Relaxed structures from a DFT study of B on Al's site at the As core of the 90° Shockley partial in AlAs (F-43m)

They can include metastable forms and reference structures, such as a clean host or a free molecule. Learned potentials proposed many of the starting structures, and made any amorphous part.

The defect in the dipole's cell (Al287As288B, charge -3, net moment 1 μB), relaxed in r2SCAN:
576
Lattice="19.6482 -19.728 0.0167 22.0094 19.728 -0.0284 0 0 16.0645" pbc="T T T"
Al 22.719 -16.022 0.045
As 15.664 -13.59 0.036
As 22.626 -13.559 0.03
Al 17.988 -12.754 0.033
Al 24.915 -12.69 0.015
As 10.982 -10.28 0.025
As 17.974 -10.285 0.024
As 24.899 -10.242 0.012
Al 20.298 -9.455 0.019
Al 13.319 -9.447 0.015
As 20.348 -6.992 0.018
As 27.239 -6.99 0.005
Al 15.719 -6.158 0.014
Al 22.671 -6.152 0.011
Al 29.551 -6.197 0.011
Al 8.609 -6.129 0.025
As 29.63 -3.758 0.02
As 8.517 -3.67 0.032
As 15.855 -3.699 0.008
As 22.806 -3.694 0.014
Al 3.812 -2.863 0.034
Al 18.221 -2.875 0.012
Al 25.138 -2.852 -0.004
As 18.584 -0.431 0.002
As 25.461 -0.406 -0.007
As 38.314 -0.435 0.039
Al 35.99 0.327 -0.011
As 7.622 2.885 -0.005
As 21.189 2.875 -0.004
Al 37.768 3.662 0.045
Al 16.682 3.755 0
As 16.75 6.195 -0.008
As 23.631 6.169 -0.007
Al 32.971 6.949 -0.003
Al 19.045 7.01 -0.002
Al 25.965 6.983 -0.016
As 12.148 9.442 -0.015
As 19.061 9.462 -0.004
As 25.995 9.452 -0.007
Al 14.462 10.204 -0.013
Al 21.364 10.286 -0.002
Al 28.325 10.273 -0.012
As 14.446 12.635 -0.017
As 21.323 12.741 0.001
As 28.298 12.742 -0.008
Al 16.698 13.543 0.023
Al 23.628 13.568 0.002
As 23.514 16.024 0.008
As 20.422 -16.857 0.059
Al 31.959 -3.072 0.083
As 3.454 -0.414 0.118
Al 1.115 0.414 0.096
Al 7.933 0.407 0.057
As 35.447 2.774 0.074
Al 18.824 16.833 0.055
As 36.163 -3.724 0.197
Al 13.97 0.616 0.264
As 32.535 -0.704 0.426
Al 11.648 0.608 1.375
As 34.776 -0.926 1.747
As 12.259 -3.583 1.872
B 35.105 -3.061 1.942
As 10.96 2.935 1.931
As 19.149 -13.581 2.043
As 26.069 -13.508 2.004
Al 14.449 -12.804 2.042
Al 21.463 -12.743 2.035
As 14.466 -10.309 2.031
As 21.448 -10.281 2.026
As 28.352 -10.243 2.002
Al 16.801 -9.47 2.034
Al 30.667 -9.465 2.011
Al 9.824 -9.412 2.036
Al 23.758 -9.435 2.022
As 16.856 -6.995 2.035
As 23.805 -6.979 2.019
As 30.68 -7.022 2.014
As 9.84 -6.913 2.032
Al 33.007 -6.309 2.033
Al 19.196 -6.169 2.028
Al 12.192 -6.07 1.965
Al 26.121 -6.149 2.01
As 33.176 -3.879 2.041
As 5.032 -3.675 2.046
As 19.336 -3.705 2.034
As 26.237 -3.694 2.01
Al 21.682 -2.861 2.021
Al 28.557 -2.877 2.008
Al 14.705 -2.823 1.998
As 21.988 -0.408 2.024
As 28.815 -0.421 1.973
Al 17.546 0.403 2.04
Al 24.335 0.431 1.994
As 31.677 2.808 2.021
As 4.23 2.876 2.026
As 17.764 2.865 2.009
As 24.659 2.885 2
Al 34.099 3.557 2.026
Al 20.069 3.705 2.013
Al 27.024 3.69 1.978
Al 6.488 3.769 1.982
Al 13.227 3.796 1.976
As 34.119 6.064 2.007
As 13.29 6.231 2.002
As 20.173 6.168 2.008
As 27.12 6.163 1.997
Al 8.717 7.041 1.967
Al 15.604 6.977 2.001
Al 22.489 6.995 2.007
Al 29.465 6.971 1.99
As 15.616 9.413 1.994
As 22.519 9.458 2.007
As 29.504 9.458 1.999
Al 17.904 10.257 2.006
Al 24.839 10.284 2.007
As 17.867 12.706 2.003
As 24.81 12.749 2.01
Al 20.151 13.553 2.008
Al 27.131 13.587 2.01
As 20.038 16 2.018
Al 22.316 16.851 2.013
As 21.967 19.298 2.046
As 16.939 -16.903 2.074
Al 19.246 -16.044 2.066
Al 7.357 -2.793 2.077
As 15.268 -0.426 2.072
Al 4.657 0.427 2.091
Al 31.129 0.383 2.071
As 7.036 -0.342 2.201
Al 39.245 0.352 2.155
As 11.792 -0.39 3.689
As 36.148 -3.658 3.773
Al 11.202 -2.764 3.942
Al 22.736 -16.02 4.05
As 15.599 -13.693 4.044
As 22.631 -13.559 4.037
Al 17.936 -12.809 4.043
Al 24.929 -12.717 4.026
As 10.981 -10.29 4.042
As 17.953 -10.328 4.035
As 24.906 -10.26 4.023
Al 20.281 -9.478 4.032
Al 13.306 -9.424 4.028
Al 27.212 -9.434 4.011
As 20.344 -7.011 4.029
As 27.241 -6.984 4.015
As 13.335 -6.927 4.006
Al 22.666 -6.158 4.025
Al 29.555 -6.193 4.015
Al 15.695 -6.136 4.039
Al 8.683 -6.014 4.044
As 15.801 -3.666 4.05
As 22.807 -3.699 4.024
As 29.658 -3.744 3.993
Al 31.972 -2.963 3.99
Al 3.787 -2.876 4.045
Al 18.187 -2.861 4.037
Al 25.137 -2.856 4.018
Al 38.459 -2.813 3.974
As 32.141 -0.498 4.04
As 3.447 -0.423 4.044
As 25.423 -0.403 4.013
As 37.925 -0.436 4.049
Al 34.527 0.219 4.043
Al 1.115 0.404 4.045
Al 14.09 0.389 4.048
Al 27.757 0.429 4.003
As 35.235 2.646 4.017
As 14.318 2.864 3.971
As 21.197 2.878 4.024
As 28.141 2.878 4.017
As 7.56 3.017 4.014
Al 37.658 3.522 4.025
Al 16.621 3.681 4.009
Al 23.532 3.711 4.021
Al 30.516 3.676 4.025
Al 9.86 3.79 3.961
As 16.721 6.139 4.012
As 30.607 6.149 4.02
As 9.853 6.235 3.965
As 23.642 6.178 4.017
Al 32.962 6.937 4.021
Al 12.151 7.021 4.004
Al 19.022 6.978 4.017
Al 25.976 6.997 4.017
As 19.047 9.438 4.014
As 12.15 9.453 4.005
As 26.018 9.473 4.016
Al 14.474 10.181 4.009
Al 21.353 10.27 4.015
Al 28.351 10.312 4.015
As 14.466 12.598 4.011
As 21.311 12.727 4.015
As 28.359 12.803 4.013
Al 16.681 13.59 3.956
Al 23.616 13.555 4.014
As 23.495 16.01 4.016
As 20.442 -16.862 4.054
As 8.715 -3.496 4.054
As 18.557 -0.416 4.098
Al 20.895 0.421 4.056
Al 8.052 0.618 4.29
Al 10.37 0.608 5.398
Al 39.255 0.353 5.94
As 10.976 2.944 5.948
As 16.933 -16.901 6.044
Al 19.244 -16.047 6.044
As 19.151 -13.581 6.045
As 26.056 -13.518 6.047
Al 14.448 -12.803 6.042
Al 21.465 -12.745 6.041
As 14.467 -10.309 6.028
As 21.448 -10.282 6.038
As 28.333 -10.269 6.016
Al 16.803 -9.475 6.038
Al 30.641 -9.494 6.026
Al 9.823 -9.413 6.049
Al 23.759 -9.435 6.027
As 30.635 -7.066 6.024
As 16.863 -7.004 6.032
As 23.804 -6.978 6.03
As 9.838 -6.916 6.049
Al 32.951 -6.356 6.015
Al 19.201 -6.174 6.035
Al 12.188 -6.07 6.034
Al 26.121 -6.147 6.023
As 32.933 -3.953 5.992
As 5.008 -3.705 6.041
As 19.344 -3.714 6.031
As 26.246 -3.693 6.021
As 12.248 -3.58 6.036
Al 35.147 -3.033 5.994
Al 21.689 -2.867 6.034
Al 28.574 -2.882 6.008
Al 7.32 -2.811 6.046
As 22.028 -0.417 6.044
As 28.786 -0.424 6.042
Al 24.358 0.432 6.045
Al 31.09 0.399 5.987
As 31.677 2.813 6.033
As 4.213 2.876 6.046
As 17.737 2.861 6.027
As 24.665 2.887 6.038
Al 34.107 3.543 6.031
Al 13.263 3.734 5.988
Al 20.055 3.694 6.029
Al 6.482 3.761 6.046
As 34.121 6.056 6.032
As 13.286 6.187 6.002
As 20.166 6.16 6.025
As 27.121 6.165 6.037
Al 8.709 7.017 5.983
Al 15.595 6.968 6.021
Al 22.483 6.989 6.027
Al 29.466 6.972 6.05
As 15.612 9.41 6.025
As 22.514 9.452 6.023
As 29.503 9.458 6.033
Al 17.889 10.29 6.002
Al 24.833 10.275 6.024
As 24.798 12.737 6.021
As 17.838 12.756 5.98
Al 20.137 13.568 6.011
Al 27.118 13.567 6.018
As 19.981 16.018 5.974
Al 22.283 16.853 6.003
As 21.996 19.309 6.02
Al 14.664 -2.8 6.077
As 6.756 -0.41 6.118
Al 4.482 0.413 6.083
Al 17.37 0.413 6.093
Al 27.026 3.692 6.058
As 14.982 -0.351 6.201
As 34.655 -0.643 6.415
As 32.424 -0.659 7.702
As 10.223 -0.406 7.694
Al 24.913 -12.693 8.04
As 24.894 -10.246 8.038
Al 20.302 -9.451 8.047
Al 13.319 -9.447 8.039
Al 27.204 -9.441 8.025
As 13.367 -6.967 8.018
As 20.349 -6.989 8.047
As 27.228 -6.996 8.03
Al 15.719 -6.158 8.042
Al 22.673 -6.152 8.042
Al 29.539 -6.208 8.029
As 29.589 -3.769 8.027
As 36.281 -3.782 8.045
As 15.856 -3.699 8.039
As 22.809 -3.695 8.041
Al 31.902 -3.056 7.987
Al 18.222 -2.875 8.047
Al 25.142 -2.855 8.04
Al 10.835 -2.789 7.951
As 18.584 -0.431 8.041
As 38.278 -0.432 8.044
Al 20.91 0.42 8.044
As 35.455 2.839 8.023
As 7.622 2.883 8.027
As 21.188 2.877 8.042
As 14.397 3.017 8.023
Al 37.779 3.689 8.018
Al 9.876 3.776 7.963
Al 16.683 3.757 8.036
As 9.847 6.22 7.988
As 16.75 6.198 8.034
As 23.63 6.17 8.041
Al 32.972 6.945 8.042
Al 12.153 6.999 8.01
Al 19.041 7.023 8.026
Al 25.965 6.984 8.05
As 12.147 9.438 8.013
As 19.05 9.48 8.016
As 25.994 9.453 8.04
Al 14.458 10.215 8.029
Al 21.358 10.292 8.026
Al 28.325 10.271 8.046
As 14.442 12.648 8.032
As 21.311 12.749 8.019
As 28.296 12.741 8.036
Al 16.72 13.507 8.031
Al 23.62 13.571 8.025
As 23.494 16.027 8.013
Al 18.882 16.835 8.022
As 20.419 -16.858 8.059
Al 22.716 -16.024 8.061
As 15.671 -13.569 8.052
As 22.624 -13.561 8.051
Al 17.994 -12.744 8.054
As 10.983 -10.283 8.058
As 17.978 -10.277 8.051
Al 8.608 -6.13 8.061
As 8.515 -3.671 8.067
Al 3.799 -2.865 8.053
As 3.453 -0.415 8.124
As 25.446 -0.408 8.056
Al 1.116 0.413 8.065
Al 7.932 0.405 8.086
Al 27.816 0.363 8.145
As 28.186 2.836 8.063
Al 30.581 3.605 8.081
Al 23.526 3.704 8.053
As 30.633 6.102 8.062
Al 35.968 0.41 8.169
Al 13.969 0.618 8.297
Al 11.646 0.61 9.407
As 12.259 -3.584 9.904
As 26.061 -13.515 10.033
As 28.339 -10.257 10.03
Al 30.652 -9.481 10.036
As 23.803 -6.983 10.049
As 30.648 -7.048 10.038
Al 32.948 -6.263 10.049
Al 26.116 -6.158 10.041
Al 12.193 -6.072 9.996
As 26.234 -3.713 10.037
Al 14.705 -2.823 10.03
Al 28.538 -2.835 10.034
As 29.118 -0.48 9.999
Al 32.507 0.321 10.01
Al 39.379 0.432 10.041
As 31.937 2.757 10.02
As 10.958 2.937 9.965
As 17.76 2.865 10.044
Al 20.061 3.713 10.05
Al 34.268 3.653 10.048
Al 6.48 3.764 10.01
Al 13.225 3.8 10.009
As 34.188 6.134 10.045
As 13.287 6.236 10.036
As 20.165 6.179 10.039
Al 8.71 7.031 9.995
Al 15.598 6.99 10.039
Al 22.48 7.004 10.044
As 15.61 9.43 10.039
As 22.51 9.469 10.039
Al 17.903 10.263 10.04
Al 24.83 10.295 10.042
As 17.869 12.71 10.043
As 24.8 12.761 10.04
Al 20.155 13.555 10.036
Al 27.123 13.595 10.043
As 20.041 16.009 10.037
Al 22.324 16.848 10.034
As 22.04 19.305 10.045
As 16.963 -16.845 10.068
Al 19.274 -16.021 10.07
As 19.17 -13.559 10.063
Al 14.503 -12.742 10.068
Al 21.479 -12.735 10.06
As 14.49 -10.263 10.058
As 21.454 -10.274 10.055
Al 9.827 -9.417 10.074
Al 16.824 -9.441 10.062
Al 23.762 -9.436 10.052
As 16.868 -6.973 10.065
As 9.841 -6.917 10.066
Al 19.209 -6.156 10.059
As 32.924 -3.83 10.058
As 5.017 -3.668 10.074
As 19.347 -3.696 10.066
Al 21.697 -2.858 10.058
Al 35.152 -2.902 10.074
Al 7.347 -2.792 10.107
As 15.264 -0.425 10.106
As 22.001 -0.406 10.071
Al 4.649 0.427 10.109
Al 17.541 0.403 10.076
Al 24.359 0.417 10.076
As 4.218 2.874 10.051
As 24.681 2.877 10.057
Al 27.061 3.672 10.079
As 27.132 6.151 10.056
Al 29.486 6.94 10.078
As 29.513 9.437 10.053
As 34.903 -0.442 10.163
As 7.029 -0.34 10.228
As 11.787 -0.389 11.721
Al 27.197 -9.461 12.045
As 13.339 -6.919 12.039
Al 29.513 -6.247 12.049
As 29.515 -3.832 12.045
Al 11.199 -2.764 11.973
As 25.539 -0.414 12.043
Al 27.973 0.293 12.021
As 28.261 2.789 12.05
As 14.313 2.865 12.004
As 7.554 3.02 12.046
Al 16.615 3.683 12.041
Al 9.855 3.795 11.993
As 16.717 6.142 12.043
As 9.851 6.241 11.998
As 23.637 6.182 12.047
Al 12.15 7.032 12.038
Al 25.971 7.006 12.048
As 12.148 9.467 12.038
As 26.014 9.482 12.045
Al 14.46 10.237 12.041
Al 21.347 10.278 12.049
Al 28.35 10.319 12.046
As 14.447 12.672 12.039
As 28.356 12.809 12.043
Al 16.721 13.535 12.049
Al 23.612 13.565 12.049
As 20.431 -16.85 12.086
Al 22.732 -16.022 12.082
As 22.628 -13.562 12.07
As 15.696 -13.55 12.077
Al 18.015 -12.732 12.076
Al 24.926 -12.728 12.059
As 10.992 -10.29 12.077
As 17.991 -10.269 12.068
As 24.893 -10.275 12.057
Al 13.316 -9.413 12.062
Al 20.313 -9.445 12.065
As 20.362 -6.986 12.062
As 27.206 -7.024 12.051
Al 15.701 -6.129 12.072
Al 22.683 -6.145 12.058
Al 8.681 -6.012 12.075
As 15.805 -3.661 12.082
As 22.829 -3.691 12.059
As 36.29 -3.744 12.096
As 8.71 -3.493 12.084
Al 31.783 -3.031 12.066
Al 3.779 -2.871 12.08
Al 18.193 -2.859 12.069
Al 25.165 -2.851 12.054
As 31.727 -0.61 12.145
As 3.458 -0.416 12.076
As 18.555 -0.414 12.132
As 38.342 -0.413 12.071
Al 1.139 0.424 12.073
Al 14.084 0.39 12.081
Al 20.892 0.423 12.089
Al 36.04 0.449 12.072
As 21.193 2.881 12.055
As 35.501 2.877 12.071
Al 30.694 3.481 12.067
Al 23.529 3.712 12.052
Al 37.814 3.715 12.063
As 30.675 6.021 12.059
Al 32.993 6.936 12.059
Al 19.016 6.986 12.05
As 19.042 9.446 12.053
As 21.307 12.737 12.051
As 23.481 16.022 12.059
Al 18.9 16.85 12.055
Al 8.041 0.62 12.323
Al 10.363 0.609 13.429
As 29.091 -0.486 14.049
As 34.98 -0.455 14.014
Al 24.393 0.419 14.031
As 10.971 2.946 13.98
As 24.687 2.88 14.045
Al 13.259 3.736 14.02
Al 27.063 3.674 14.019
As 13.283 6.191 14.035
As 27.132 6.154 14.042
Al 29.484 6.946 14.03
Al 8.711 7.022 14.019
Al 15.591 6.976 14.046
As 15.608 9.42 14.042
As 29.51 9.441 14.043
Al 27.116 13.575 14.047
As 16.964 -16.851 14.116
Al 19.276 -16.025 14.106
As 19.17 -13.562 14.089
As 26.057 -13.516 14.083
Al 14.502 -12.748 14.086
Al 21.481 -12.737 14.083
As 14.49 -10.269 14.068
As 21.455 -10.275 14.076
As 28.34 -10.262 14.053
Al 30.649 -9.475 14.064
Al 9.824 -9.413 14.076
Al 16.824 -9.45 14.075
Al 23.763 -9.435 14.065
As 16.873 -6.985 14.067
As 23.804 -6.981 14.068
As 30.647 -7.043 14.063
As 9.838 -6.916 14.079
Al 32.952 -6.274 14.066
Al 19.212 -6.162 14.069
Al 26.119 -6.156 14.062
Al 12.188 -6.07 14.067
As 32.927 -3.847 14.059
As 5.005 -3.697 14.074
As 19.353 -3.705 14.064
As 26.244 -3.712 14.071
As 12.247 -3.579 14.068
Al 21.7 -2.861 14.061
Al 35.15 -2.916 14.123
Al 7.318 -2.807 14.078
Al 14.663 -2.8 14.109
Al 28.557 -2.848 14.065
As 22.048 -0.414 14.062
Al 4.473 0.416 14.13
Al 17.364 0.412 14.122
Al 39.401 0.429 14.095
As 31.948 2.738 14.12
As 4.205 2.879 14.085
As 17.733 2.86 14.056
Al 34.274 3.632 14.102
Al 20.048 3.695 14.055
Al 6.477 3.762 14.081
As 34.192 6.119 14.072
As 20.163 6.16 14.054
Al 22.477 6.993 14.052
As 22.511 9.456 14.052
Al 17.894 10.277 14.061
Al 24.829 10.283 14.051
As 17.855 12.737 14.071
As 24.796 12.745 14.053
Al 20.15 13.562 14.062
As 20.004 16.015 14.094
Al 22.304 16.852 14.081
As 22.079 19.316 14.08
As 6.749 -0.406 14.157
As 14.978 -0.352 14.232
Al 32.635 0.321 14.206
As 10.222 -0.405 15.726
Al 27.836 0.373 15.944
Al 10.836 -2.788 15.982
As 28.191 2.842 16.036
Al 30.587 3.607 16.039
Al 23.526 3.704 16.048
Al 9.876 3.778 15.996
As 30.633 6.104 16.045
As 9.848 6.222 16.023
Al 12.153 7.002 16.045
Al 27.211 -9.435 16.062
As 13.367 -6.967 16.055
Al 20.912 0.419 16.055
As 14.396 3.015 16.053
